a-InGaZnO (In:Ga:Zn = 2:1:3), In atom (bonded to 4 O; to 5 O without the defect; 2.75 Å from the defect) at an O vacancy (charge 0; the missing O was bonded to 2 In, 1 Ga and 1 Zn; nearest metals In at 1.7 Å, Zn at 1.9 Å, Ga at 2.1 Å, In at 2.7 Å and Zn at 3.7 Å) by r²SCAN (remark: such values missed their lab check, which had only other elements; a learned potential made the glass) -> ¹¹⁵In quadrupole coupling C_Q (eQV_zz/h) -171 MHz, quadrupole asymmetry parameter η 0.64
non-crystalline In-Zn oxide of metal composition In:Zn = 5:1, In atom (bonded to 5 O; to 6 O without the defect; 2.06 Å from the defect) at an O vacancy (charge +2; the missing O was bonded to 3 In; nearest metals In at 2.1 Å, In at 2.1 Å, In at 2.7 Å, Zn at 3.0 Å and In at 3.8 Å) by LAK on r2SCAN geometries (remark: such values missed their lab check, which had only other elements; a learned potential made the glass) -> ¹¹⁵In quadrupole coupling C_Q (eQV_zz/h) 234 MHz